[hybrid DFT (HSE06)] Rb₂In₃ in I4/mmm: calculated band gap Eg = 0.45 eV
[hybrid DFT (HSE06)] B₇N₅P₂ in R3m, Si_{P} (site 2 of 2), 12.5% Si: density of states within about 0.4 eV of the Fermi energy = 0.041 states/eV per atom
[PET-MAD-S 1.6 (machine-learned potential)] Zr₅Zn₄Ga in P4/mmm, (110)-oriented surface, 6.5 Å film: surface formation energy = 1.81 J m-2
[hybrid DFT (HSE06)] Hf₇C₃ in R-3m, neutral V_{Hf} (site 1 of 4), 30-atom cell: density of states within about 0.4 eV of the Fermi energy = 0.470 states/eV per atom
[LDA+U+SOC] GdCuOSe in P4/nmm, (100)-oriented surface, 3.9 Å film: IP = 4.74 eV
[DFT (r2SCAN)] CoAgAl₂ in I-4m2, (100)-oriented surface, 11.0 Å film: ⟨dNN⟩ = 2.457 Å, slab thickness d between the centres of the outermost atoms = 10.27 Å, shortest interatomic distance = 2.289 Å
[DFT-PBEsol] SnGe₂ in C2/m: calculated band gap Eg = 0.00 eV
[r2SCAN+SOC] In₃Sb₂ in P-3m1, (10-10)-oriented surface, 12.7 Å film: surface formation energy = 0.38 J m-2
[DFT-PBEsol] Zr₂TiNbN₄ in P-6m2, (11-20)-oriented surface, 4.6 Å film: surface formation energy = 2.72 J m-2
[DFT-PBEsol] CdGa₂Se₂Te₂ in C2, Sb_{Te}, 1 in 10: total magnetization of the cell = 0.926 μB, maximum spin magnetic moment on a single atom = 0.226 μB
[HISS+SOC] Cs₂PbCl₂Br₂ in I4/mmm, (100)-oriented surface, 8.4 Å film (remark: doubtful: it includes the strain energy of another functional's geometry): surface formation energy = 0.12 J m-2
[HSE06+D3(BJ)] AuNbS3 in P21/m, Ti substituting for Nb, 1 in 6: calculated energy gap between occupied and unoccupied states = 0.000 eV
[OFR2] ZnSnPAs in I2₁2₁2₁: calculated largest Eg near the Fermi energy = 0.478 eV, calculated energy gap between occupied and unoccupied states = 0.478 eV
[vdW-DF-cx] NiCuZnAl in P4mm, (110)-oriented surface, 8.2 Å film: work function φ = 4.82 eV
[optB88-vdW] CdZn₇O₈ in P3m1, Ga_{Cd}, 1 in 4 (remark: doubtful): calculated largest Eg near the Fermi energy = 0.387 eV
[HLE17] CsBiSTe in R3m, (11-20)-oriented surface, 13.0 Å film: electron affinity (EA) = 2.96 eV
[BLYP] Cs₂PdH₂ in Pnnm, neutral V_{Pd}, 30-atom cell: calculated largest Eg near the Fermi energy = 2.147 eV, calculated energy gap between occupied and unoccupied states = 2.147 eV
[DFT (LDA)] NbMo₂ in I4/mmm, (001)-oriented surface, 14.3 Å film: work function φ = 4.21 eV
[DFT (r2SCAN)] Pb₃Zr₂TiO₉ in Cm, Bi_{Pb} (7-fold site), 1 in 9: substitution energy = 1.92 eV
[DFT-PBEsol] Cr₃GaC in Cmcm, (110)-oriented surface, 10.9 Å film (remark: doubtful): magnetic moment = 0.22 μ_B/atom
[rVV10] MoIrCo₃Ni₃ in P-4m2, neutral V_{Mo}, 32-atom cell: density of states within about 0.4 eV of the Fermi energy = 1.376 states/eV per atom, electron spin polarization in an energy window around EF = -17.75 %, total magnetization of the cell = 17.89 μB, maximum spin magnetic moment on a single atom = 1.402 μB
[DFT (r2SCAN)] Ca₂PdH₄ in I4/mmm, neutral V_{Ca}, 35-atom cell: average nearest-neighbor outward relaxation at the defect site = 0.224 Å, largest displacement of a host atom = 0.357 Å
[PET-OMat-S (machine-learned potential)] MgCdZnTe3 in Imm2: lowest zone-center optical phonon frequency (negative if imaginary) = 38.39 cm^-1
[DFT (r2SCAN)] Mg₃Au₄Zn in P4/mmm, (110)-oriented surface, 9.2 Å film: work function φ = 4.24 eV
[DFT-PBEsol] Pt₆Cu₅Al in Cmmm (remark: without LO-TO splitting): highest phonon wavenumber at q = 0 (without LO–TO splitting) = 316 cm^-1
[PBEsol+D3(BJ)] MgB₂S₄ in I4/m, (101)-oriented surface, 12.3 Å film (remark: doubtful: it includes the strain energy of another functional's geometry): surface formation energy = 0.58 J m-2
[DFT (LDA)] CsF₂ in I4/mmm (remark: doubtful: it includes the strain energy of another functional's geometry): E_f = -1.97 eV/atom
[MS-B86bl] Ca2PtNi3 in R-3m, Ba substituting for Ca, 1 in 8 (remark: doubtful: it includes the strain energy of another functional's geometry): substitution energy = 1.05 eV
[DFT (r2SCAN)] PdNiCuIn2 in P3m1, Ag substituting for Pd (next to 4 Cu, 4 In and 3 Ni), 16.7% Ag: unit-cell parameter a = 4.324 Å, cell length c = 10.63 Å, average distance from the impurity site to the 11 nearest atoms = 2.808 Å, relative change in mean atomic volume = 0.726 %
[hybrid DFT (HSE06)] Cs3GeF7 in P4/mbm, Ga substituting for Ge, 1 in 4: calculated largest Eg near the Fermi energy = 7.232 eV, calculated energy gap between occupied and unoccupied states = 0.000 eV, total magnetization of the cell = 1 μB, maximum spin magnetic moment on a single atom = 0.239 μB
[DFT (r2SCAN)] Al₄Si in I4/m: V/N = 15.4 Å^3/atom
[hybrid DFT (HSE06)] La₂CoAl₈ in P4/mmm, neutral Al_{La}, 33-atom cell: density of states within about 0.4 eV of the Fermi energy = 0.316 states/eV per atom